Calculated properties

r²SCAN+U shifted to the HSE06 gap gives CaBiNiO5 (P21/c) a theoretical optical absorption onset relative to E$_g$ of 0.19 eV, a direct absorption onset at α = 10 μm⁻¹ of 3.16 eV, an optical absorption coefficient for vertical transitions at a wavelength of 589 nm of 0.00 per μm and an ideal solar cell efficiency η (thickness L = 0.5 μm, direct absorption) of 9.6 %.

DFT-r2SCAN gives LiK$_5$Ge$_2$O$_7$ (P2$_1$/c, monoclinic) an occupation n_3p per K atom of 6.0, a barycentre of the filled part of the K 3p band referenced to the valence band edge E$_v$ of -11.97 eV, an occupation n_4s per Ge atom of 0.5, a barycentre of the filled part of the Ge 4s band referenced to the valence band edge E$_v$ of -5.96 eV, an occupation n_4p per Ge atom of 1.0 and a barycentre of the filled part of the Ge 4p band referenced to the valence band edge E$_v$ of -2.96 eV.